clean Si(111)-2×2 with adatoms, band of the Si-Si stretch of SiH2 bonded to two Si (mixed with the Si-Si stretch of SiH3 bonded to Si; motion of the slab's own bonds; one mode per cell) at the reacting site after the step Si2H6(g) → Si2H5* + H* (at an adatom and the nearest rest atom (bare Si and bare Si)), 1.5 nm² cell / PBEsol (remark: not checked against measurements; the product may have lower forms; rough, from few k-points) / per-cell infrared absorption intensity summed over x and y in the surface plane 10 km/mol
α-cristobalite SiO₂(101) surface with 4.9 single silanol groups per nm², band of the O-H stretch of OH bonded to Si (3 modes per cell) at the reacting site before the step O-H* + SiPh(OMe)3 → O-SiPh(OMe)2* + MeOH, 1.6 nm² cell / PBEsol (remark: not checked against measurements; rough, from few k-points) / per-cell infrared absorption intensity summed over x and y in the surface plane 1200 km/mol